Calculated properties

* Cl atom elimination from HfCl3(OAc) upon gas-phase electron capture to leave the HfCl2(OAc)⁻ anion: r²SCAN-D4//ωB97X-D3(BJ) (remark: not checked against measurements) 0 K thermochemical threshold energy 4.33 eV
* electron-attachment-induced fragmentation of an isolated (InI3)2 cluster into InI3⁻ and InI3: r²SCAN-D4//ωB97X-D3(BJ) (remark: not checked against measurements) 0 K thermochemical threshold energy -1.62 eV
* gas-phase dissociative ionization e⁻ + BF3(NHMe2) → BF3⁺ + HNMe2 + 2 e⁻: CCSD(T)//ωB97X-D3(BJ) (remark: not checked against measurements) 0 K thermochemical threshold energy 16.85 eV
* gas-phase dissociative electron attachment e⁻ + Nb(NtBu)H2 → NbH2⁻ + NtBu: ωB97M-V//ωB97X-D3(BJ) (remark: not checked against measurements; unsure, as CCSD(T) disagrees) 0 K thermochemical threshold energy 4.58 eV
* the gas-phase ion-pair formation e⁻ + GeHFCl → GeHCl⁺ + F⁻ + e⁻: r²SCAN-D4//ωB97X-D3(BJ) (remark: not checked against measurements) 0 K thermochemical threshold energy 9.97 eV
* gas-phase dissociative electron attachment e⁻ + ZnCl(dmae) → ZnCl + dmae⁻, dmae: 2-dimethylaminoethoxo: PBE0-D3(BJ)//ωB97X-D3(BJ) (remark: not checked against measurements) 0 K thermochemical threshold energy 2.40 eV
* gas-phase dissociative electron attachment e⁻ + LaCl3(OMe2) → LaCl2(OMe2)⁻ + Cl: B2GP-PLYP-D3(BJ)//ωB97X-D3(BJ) (remark: not checked against measurements) 0 K thermochemical threshold energy 4.92 eV
* the gas-phase dissociative ionization e⁻ + WO(NMe2)2 → WO(NMe2)⁺ + NMe2 + 2 e⁻: PBE0-D3(BJ)//ωB97X-D3(BJ) (remark: not checked against measurements; a ground state's spin is unsure) 0 K thermochemical threshold energy 11.24 eV
* gas-phase dissociative electron attachment e⁻ + CuH(vtms) → Cu(vtms)⁻ (as loosely held pieces) + H, vtms: vinyltrimethylsilane: ωB97M-V//ωB97X-D3(BJ) (remark: not checked against measurements) 0 K thermochemical threshold energy 2.60 eV
* H atom elimination from RuO2H2 upon gas-phase electron capture to leave the RuO2H⁻ anion: ωB97M-V//ωB97X-D3(BJ) (remark: not checked against measurements) 0 K thermochemical threshold energy -0.03 eV
* gas-phase EI fragmentation LaCl3(OH2) + e⁻ → [LaCl2(OH2)]⁺ + Cl + 2e⁻: ωB97M-V//ωB97X-D3(BJ) (remark: not checked against measurements) 0 K thermochemical threshold energy 10.81 eV
* gas-phase dissociative electron attachment e⁻ + Hthd → (CH3)3CC(OH)CHCO + tBu⁻, parent molecule: 2,2,6,6-tetramethyl-3,5-heptanedione (enol): PBE0-D3(BJ)//ωB97X-D3(BJ) (remark: not checked against measurements) 0 K thermochemical threshold energy 3.65 eV
* gas-phase dissociative ionization e⁻ + SiMe3(OH) → SiMe3⁺ + OH + 2 e⁻: B2GP-PLYP-D3(BJ)//ωB97X-D3(BJ) (remark: not checked against measurements) 0 K thermochemical threshold energy 11.71 eV
* dissociative ionization of gaseous MoCl5(NH2) to MoCl5⁺ + NH2 + 2e⁻ by electron impact: r²SCAN-D4//ωB97X-D3(BJ) (remark: not checked against measurements) 0 K thermochemical threshold energy 10.44 eV
* gas-phase dissociative electron attachment e⁻ + Si(iPr)4 → Si(iPr)3 + iPr⁻: r²SCAN-D4//ωB97X-D3(BJ) (remark: not checked against measurements) 0 K thermochemical threshold energy 3.49 eV
* the gas-phase dissociative electron attachment e⁻ + TiF2Cl → TiFCl + F⁻: r²SCAN-D4//ωB97X-D3(BJ) (remark: not checked against measurements) 0 K thermochemical threshold energy 3.10 eV